Calculated properties

crystal, case, theory, remark, bond dissociation energy D_0 [eV]
removal of one iodine atom from an isolated TiI₄ molecule to leave TiI₃, -, CCSD(T)//ωB97X-D3(BJ), not checked against measurements; some of this molecule's thresholds have a large triples correction, 2.61
gas-phase dissociation ZnCl(OiPr) → Zn(OiPr) + Cl, -, B2GP-PLYP-D3(BJ)//ωB97X-D3(BJ), not checked against measurements, 4.41
gas-phase dissociation In(NHMe) → In + NHMe, -, CCSD(T)//ωB97X-D3(BJ), not checked against measurements, 2.74
the gas-phase dissociation MgCl(OEt) → MgCl + OEt, -, PBE0-D3(BJ)//ωB97X-D3(BJ), not checked against measurements; a structure keeps a stray imaginary mode, 3.72
removal of one oxygen atom from an isolated WOS molecule to leave WS, -, CCSD(T)//ωB97X-D3(BJ), not checked against measurements; some of this molecule's thresholds have a large triples correction; a ground state's spin is unsure, 6.95
gas-phase dissociation Ru(Me-amd)(CO)2 → Ru(Me-amd)(CO) + CO, "Me-amd: N,N'-dimethylacetamidinato", r²SCAN-D4//ωB97X-D3(BJ), not checked against measurements, 2.61
gas-phase dissociation SeMe(vinyl) → SeMe + C2H3, -, PBE0-D3(BJ)//ωB97X-D3(BJ), not checked against measurements, 3.11
removal of one chlorine atom from an isolated CFCl₃ molecule to leave CFCl₂, -, B2GP-PLYP-D3(BJ)//ωB97X-D3(BJ), not checked against measurements, 3.08
gas-phase dissociation SiF3(NHtBu) → SiF3 + NHtBu, -, r²SCAN-D4//ωB97X-D3(BJ), not checked against measurements, 4.55
loss of NH₂ from GeH₃(NH₂) to give GeH₃ in the gas phase, -, CCSD(T)//ωB97X-D3(BJ), not checked against measurements, 3.56
removal of one hydrogen atom from an isolated CF₃CH₂ molecule to leave CF₃CH, "parent molecule: 2,2,2-trifluoroethyl radical", PBE0-D3(BJ)//ωB97X-D3(BJ), not checked against measurements, 4.69
gas-phase dissociation SiMeF3 → SiMeF2 + F, -, r²SCAN-D4//ωB97X-D3(BJ), not checked against measurements, 6.90
the gas-phase dissociation ZnMe(SH) → Zn(SH) + CH3, -, r²SCAN-D4//ωB97X-D3(BJ), not checked against measurements, 2.93
the gas-phase dissociation HfF(NH3) → Hf(NH3) + F, -, ωB97M-V//ωB97X-D3(BJ), not checked against measurements, 7.20
removal of one fluorine atom from an isolated GeF₂(OH) molecule to leave GeF(OH), -, PBE0-D3(BJ)//ωB97X-D3(BJ), not checked against measurements, 2.94
gas-phase dissociation Y(vinyl)Cl2 → YCl2 + C2H3, -, PBE0-D3(BJ)//ωB97X-D3(BJ), not checked against measurements, 3.40
gas-phase dissociation ZnEt(NEtMe) → Zn(NEtMe) + C2H5, -, r²SCAN-D4//ωB97X-D3(BJ), not checked against measurements, 2.76
gas-phase dissociation BMe2(OH2) → BMe2 + H2O, -, r²SCAN-D4//ωB97X-D3(BJ), not checked against measurements, 0.23
the gas-phase dissociation Te(vinyl)Cl → TeCl + C2H3, -, r²SCAN-D4//ωB97X-D3(BJ), not checked against measurements, 2.45
the gas-phase dissociation SeCl(NMe2) → Se(NMe2) + Cl, -, B2GP-PLYP-D3(BJ)//ωB97X-D3(BJ), not checked against measurements, 2.48
loss of OAc from Ir(OAc)₂ to give Ir(OAc) in the gas phase, -, B2GP-PLYP-D3(BJ)//ωB97X-D3(BJ), not checked against measurements; a ground state's spin is unsure, 5.09
the gas-phase dissociation Ir(allyl)(CO)2 → Ir(CO)2 + allyl, -, B2GP-PLYP-D3(BJ)//ωB97X-D3(BJ), not checked against measurements, 3.66
removal of one chlorine atom from an isolated GeClI₂ molecule to leave GeI₂, -, B2GP-PLYP-D3(BJ)//ωB97X-D3(BJ), not checked against measurements, 2.19
loss of CHF₂ from C₂HF₅ to give CF₃ in the gas phase, parent molecule: pentafluoroethane, B2GP-PLYP-D3(BJ)//ωB97X-D3(BJ), not checked against measurements, 3.94
loss of SiCl₃ from Ti(SiCl₃)Cl₃ to give TiCl₃ in the gas phase, -, B2GP-PLYP-D3(BJ)//ωB97X-D3(BJ), not checked against measurements, 2.00
gas-phase dissociation Te(OEt)2 → Te(OEt) + OEt, -, B2GP-PLYP-D3(BJ)//ωB97X-D3(BJ), not checked against measurements; a structure keeps a stray imaginary mode, 2.38
removal of one chlorine atom from an isolated ClCO molecule to leave CO, -, B2GP-PLYP-D3(BJ)//ωB97X-D3(BJ), not checked against measurements, 0.31
removal of one fluorine atom from an isolated SiF₃(NCO) molecule to leave SiF₂(NCO), -, CCSD(T)//ωB97X-D3(BJ), not checked against measurements, 7.07
gas-phase dissociation VO(OMe)2 → V(OMe)2 + O, -, PBE0-D3(BJ)//ωB97X-D3(BJ), not checked against measurements, 5.68
gas-phase dissociation AlEtCl → AlCl + C2H5, -, CCSD(T)//ωB97X-D3(BJ), not checked against measurements, 1.20
removal of one iodine atom from an isolated BFI₂ molecule to leave BFI, -, B2GP-PLYP-D3(BJ)//ωB97X-D3(BJ), not checked against measurements, 3.36
gas-phase dissociation HfCl2(NMe2)2 → HfCl2(NMe2) + NMe2, -, ωB97M-V//ωB97X-D3(BJ), not checked against measurements, 4.15